Simulation summary

1. Au substituted at the Pd position in non-crystalline Pd78Cu6Si16, mean over sites: PBEsol on r2SCAN geometries (remark: not checked against measurements; a learned potential made the glass; some hops end in hardly any well; sites were chosen for an easy hop of the host's atom) migration barrier into a neighboring Pd vacancy 0.28 eV